{"formula": "PdAu7Ag4", "sg": "P-1", "case": "neutral gold vacancy (VAu) (site 3 of 4), 24-atom cell", "xc": "DFT-PBEsol", "density of states within about 0.4 eV of the Fermi level [states/eV per atom]": 0.297}
{"formula": "UOSe (uranium oxyselenide)", "sg": "P4/nmm", "xc": "DFT-HSE06", "remark": "doubtful", "density of states within about 0.4 eV of the Fermi level [states/eV per atom]": 0.009}
{"formula": "CaMn2Bi2(0 1 0)", "sg": "P2_1/m", "case": "4.0 Å film", "xc": "PBEsol+SOC", "remark": "not the ground state", "work function [eV]": 4.1}
{"formula": "Pd6S", "sg": "P-31c", "case": "neutral native palladium interstitial (Pd_i), 42-atom cell", "xc": "r²SCAN-L", "density of states within about 0.4 eV of the Fermi level [states/eV per atom]": 0.682}
{"formula": "Ni3Al8", "sg": "C2/m", "case": "substitutional copper impurity at the nickel site (CuNi) (next to 12 Al), 1 in 9", "xc": "DFT (LDA)", "remark": "doubtful: it includes the strain energy of another functional's geometry", "substitution energy [eV]": 0.8}
{"formula": "CrGeO4", "sg": "I4_1md", "case": "neutral oxygen vacancy (VO) (next to 2 Cr and 1 Ge), 36-atom cell", "xc": "DFT-PBEsol", "density of states within about 0.4 eV of the Fermi level [states/eV per atom]": 0.243, "spin polarisation near the Fermi level [%]": 98.60, "net spin moment of the cell [μB]": 14, "largest spin moment on one atom [μB]": 1.990}
{"formula": "Hf2NbC3", "sg": "P-3m1", "case": "substitutional titanium impurity at the niobium site (TiNb), 1 in 4", "xc": "MACE-MPA-0 (machine-learned potential)", "substitution energy [eV]": -0.4}
{"formula": "BaSrNb4O12 (SBN50)", "sg": "P2/m", "xc": "DFT-r2SCAN", "energy of formation [eV per atom]": -3.2}
{"formula": "Ru2CoNi3Al6", "sg": "P3m1", "case": "neutral antisite aluminum on the ruthenium sublattice (AlRu) (next to 8 Al, 3 Ni and 3 Ru), 48-atom cell", "xc": "DFT-r2SCAN", "density of states within about 0.4 eV of the Fermi level [states/eV per atom]": 0.419}
{"formula": "Sr2ZnGeN(0 1 0)", "sg": "P2_1/m", "case": "5.6 Å film", "xc": "r²SCAN+D3(BJ)-ATM", "surface energy [J/m²]": 1.0}
{"formula": "UNi2In", "sg": "Fm-3m", "case": "(110) surface, 4.5 Å film", "xc": "DFT (LDA)", "surface energy [J/m²]": 1.6}
{"formula": "CoNi4", "sg": "R-3m", "case": "neutral cobalt vacancy (VCo), 35-atom cell, Co-rich", "xc": "DFT-PBEsol", "defect formation energy [eV]": 1.9}
{"formula": "In2Al3Ga3Te4S4", "sg": "Cm", "xc": "DFT (LDA)", "remark": "doubtful: it includes the strain energy of another functional's geometry", "energy of mixing from InGa3Te2S2 and InAl3Te2S2 in the P3m1 structure [meV/atom]": -12.30}
{"formula": "Y2Fe3Al", "sg": "P6_3/mmc", "xc": "MACE-MPA-0 (machine-learned potential)", "volume [Å³ per atom]": 17}
{"formula": "Ga2AlB2P5", "sg": "Cm", "case": "substitutional germanium impurity at the gallium site (GeGa) (site 2 of 2), 1 in 10", "xc": "r²SCAN+SOC", "remark": "doubtful: it includes the strain energy of another functional's geometry", "substitution energy [eV]": 1.8}
{"formula": "Pb2Sn2Se3Te", "sg": "Amm2", "xc": "HISS", "mean electron mass [electron masses]": 0.21}